## gaseous LaCl2(NEtMe), name: dichloro(ethylmethylamido)lanthanum
ωB97M-V//ωB97X-D3(BJ) results
La 6s component of the MO hosting the attached electron after geometry relaxation of the anion: 43 %
La 5d component of the MO hosting the attached electron after geometry relaxation of the anion: 38 %
fraction of the relaxed anion's excess-electron orbital outside the occupied free-atom shells: 18 %
r_rms of the extra electron's orbital in the relaxed anion: 2.6 Å

## gaseous La(iPrCp)2, name: bis(isopropylcyclopentadienyl)lanthanum
ωB97M-V//ωB97X-D3(BJ) results
remark: a ground state's spin is unsure; spin-contaminated
La 6s component of the MO hosting the attached electron after geometry relaxation of the anion: 49 %
La 5d component of the MO hosting the attached electron after geometry relaxation of the anion: 18 %
C 2p component of the MO hosting the attached electron after geometry relaxation of the anion: 4 %
fraction of the relaxed anion's excess-electron orbital outside the occupied free-atom shells: 28 %
r_rms of the extra electron's orbital in the relaxed anion: 3.5 Å

## gaseous La(iPr-fmd)2, name: bis(N,N'-diisopropylformamidinato)lanthanum
ωB97M-V//ωB97X-D3(BJ) results
La 6s component of the MO hosting the attached electron after geometry relaxation of the anion: 49 %
La 5d component of the MO hosting the attached electron after geometry relaxation of the anion: 36 %
fraction of the relaxed anion's excess-electron orbital outside the occupied free-atom shells: 9 %
r_rms of the extra electron's orbital in the relaxed anion: 3.2 Å

## gaseous La(OMe)3, name: trimethoxolanthanum
ωB97M-V//ωB97X-D3(BJ) results
La 6s component of the MO hosting the attached electron after geometry relaxation of the anion: 46 %
La 5d component of the MO hosting the attached electron after geometry relaxation of the anion: 17 %
fraction of the relaxed anion's excess-electron orbital outside the occupied free-atom shells: 35 %
r_rms of the extra electron's orbital in the relaxed anion: 3.3 Å